an isolated pair of neutral I and Hf atoms, lowest electronic state found, spin-unrestricted | scalar-relativistic MP2 (remark: unlike r2SCAN's) | difference between the numbers of majority- and minority-spin electrons at 1.6 Å 1
the aqueous equilibrium [MoO2(OH)2(H2O)] ⇌ [MoO3(OH)]⁻ + H2O + H⁺ | DLPNO-CCSD(T)/CBS//B3LYP-D4 plus ωB97M-V/SMD solvation with no outer waters and a literature proton hydration energy (remark: the same calculation in ωB97M-V/SMD missed its lab check; the method's mean absolute error on like measurements is 4.4 log units) | acid dissociation constant (pKa) at 25 °C -1.0